First-principles data

[DFT (PBE)] Ga6TeSe2S3, isolated sheet (remark: doubtful: the cell and its end members may not have kept one structure): ΔE_mix vs. isostructural 2D Ga2SeS and 2D Ga2TeS = -2.928 meV per atom
[DFT (PBEsol)] vacancy-ordered double perovskite Rb2SnBr6 (Fm-3m), (111) surface, 6.1 Å film: calculated Eg = 1.7 eV